{"compound": "interstitial S in the subsurface of Si-terminated CoSi2(111)", "system": "2.0 S nm⁻², minimum-energy site for 2.58 Å ≤ depth ≤ 5.16 Å", "method": "rev-vdW-DF2", "remark": "metastable, as a structure with a displaced host atom lies over 1 eV lower", "S vibrational frequency (lowest of three modes, frozen lattice) [cm⁻¹]": 213, "S local vibrational mode (LVM) frequency, middle of three, host frozen [cm⁻¹]": 289, "highest of the three S normal-mode frequencies in a rigid host [cm⁻¹]": 443}
{"compound": "subsurface interstitial S under the Ir(111) surface", "system": "1.7 S atoms/nm², most stable site 2.15 to 4.3 Å deep", "method": "rev-vdW-DF2", "remark": "a host atom moved far off its site", "S vibrational frequency (lowest of three modes, frozen lattice) [cm⁻¹]": 313, "S local vibrational mode (LVM) frequency, middle of three, host frozen [cm⁻¹]": 321, "highest of the three S normal-mode frequencies in a rigid host [cm⁻¹]": 466}
{"compound": "sulfur atom adsorbed on the Co/Si termination of CoSi(100)", "system": "S coverage 1.3 atoms/nm², lowest-energy site", "method": "rev-vdW-DF2", "S vibrational frequency (lowest of three modes, frozen lattice) [cm⁻¹]": 146, "S local vibrational mode (LVM) frequency, middle of three, host frozen [cm⁻¹]": 234, "highest of the three S normal-mode frequencies in a rigid host [cm⁻¹]": 355}
{"compound": "saddle point for S migration into the Ni/Si-terminated (111) surface of NiSi", "system": "axes b < a < c, 1.3 S atoms/nm², between its most stable site on the surface and that up to 2.15 Å deep", "method": "rev-vdW-DF2", "remark": "rough, as the saddle is mainly a motion of other atoms; the saddle leads to a state with a displaced host atom", "S vib. freq. (fixed host, lower of 2 modes ⊥ to path) [cm⁻¹]": 332, "S vib. freq. (fixed host, higher of 2 modes ⊥ to path) [cm⁻¹]": 364}